DFT results

Q: What does r2SCAN+rVV10 give for a surface Pd atom (bonded to 9 Pd, and to N of the adsorbate; 0.1 Å above the adsorbate-free surface's top heavy atom; one of 2 alike) beside intact adsorbed SiMe2(NMe2)2 on bare Pd(111) surface (adsorbed at a surface density of 0.95 × 10¹⁴ per cm²)?
A: The minimum Pd–Pd bond length is 2.76 angstrom, the largest bond length d(Pd–Pd) is 2.85 angstrom and the Pd–N bond length to the adsorbate is 2.27 angstrom.